Calculated properties

formula  system  functional  remark  wave number (harmonic) [1/cm]
hydroxylated m-HfO₂(-111) surface (OH coverage: 2.3 nm⁻² terminal, 2.3 nm⁻² bridging)  band of the Hf-O stretch of O bonded to Hf and Mo (mixed with the skeletal bend at Mo bonded to four F and three O; symmetric Mo-F stretch of F bonded to Hf and Mo; one mode per cell) at the reacting site after the step O-MoF5* + H2O → O-MoF4(OH)* + HF (earlier: MoF6 binds at O-H and loses F as HF), 1.3 nm² supercell  rev-vdW-DF2  such values missed their lab check in r2SCAN+rVV10; other bonds also changed, which the equation doesn't show; the product may have lower forms; less sure, as it couples to atoms that were held  383